DFT results

Task: estimate the PBEsol ΔSCF on r²SCAN+rVV10 geometries result for a surface Co atom (bonded to 9 Co, and to Cl of the adsorbate; 0.1 Å above the adsorbate-free surface's top heavy atom; one of 4 alike) beside reacted WOCl4 (split into Cl3OW (on Co) and Cl (on Co)) on adsorbate-free Co(0001) (coverage 1.19 per nm²) (remark: its lab check passed, but had no case like this; its calibration, in a metal, may not carry over; other products may be lower; about the mean of a spin-split line).
Answer: core-level Co 2p3/2 binding energy (from the Fermi level, calibrated to one measured line) 778.15 eV